compound & theory & remark & ideal work of separation [J m-2] \\
\hline
K$_2$Te (110) with a Cu (110) overlayer, fit 3 & r²SCAN+rVV10 & this method failed a lab check: work of separation & 0.789 \\